DFT results

HSE06 predicts that a Zr<sub>Al</sub>-H<sub>i</sub> pair in AlN (charge +1, spin 1/2, about Cs symmetry, nucleus: Al with 4 N at 1.88 to 1.90 Å, 3.63 Å from the atom with the most spin) (remark: this charge is never the stable one; the isotropic part lacks core polarization) has a ²⁷Al isotropic hyperfine coupling constant of 8.23 MHz and a ²⁷Al anisotropic hyperfine constant b (A∥ = a + 2b) of 0.83 MHz.

DD-PBE0 on HSE06 geometries predicts that Mn on Al's site in alpha-Al2O3 in R-3c (charge +1, spin 3/2, about C3 symmetry, nucleus: Al with 6 O at 1.85 to 1.97 Å, 3.49 Å from the atom with the most spin, mean of 3 alike) (remark: the isotropic part lacks core polarization) has a ²⁷Al isotropic hyperfine coupling constant of 0.92 MHz and a ²⁷Al anisotropic hyperfine constant b (A∥ = a + 2b) of 0.51 MHz.